| formula | case | functional | remark | result |
|---|---|---|---|---|
| pristine (010) facet of Pnma NiSi (smallest lattice constant b) | surface Ni atom (bonded to H and 4 Si, and to Ge of the adsorbate; 0.3 Å above the adsorbate-free surface's top heavy atom) beside intact adsorbed GeH4, adsorbed at an areal density of 0.89/nm² | RPBE ΔSCF on r2SCAN+rVV10 geometries | its lab check passed, but had no case like this; the thin slab distorts; the surface is metastable, as it has a lower form; partly dissociated, with a bond stretched by over 18%; its calibration, in a metal, may not carry over; at best metastable, as a reacted form is lower | Ni 2p3/2 XPS peak position on a Fermi-referenced binding-energy scale calibrated with one measured line 853.46 eV |
| clean (110) surface of NiAl | surface Ni atom (bonded to 6 Al and 3 Ni, and to P of the adsorbate; 0.2 Å below the adsorbate-free surface's top heavy atom; one of 2 alike) beside reacted PCl3 (split into P (on Al and Ni) and 3 × Cl (on Al and Ni)), adsorbed at an areal density of 1.08/nm² | RPBE ΔSCF on r2SCAN+rVV10 geometries | its lab check passed, but had no case like this; other products may be lower | Ni 2p3/2 XPS peak position on a Fermi-referenced binding-energy scale calibrated with one measured line 852.82 eV; ΔEB(Ni 2p3/2) relative to the substrate line -0.05 eV |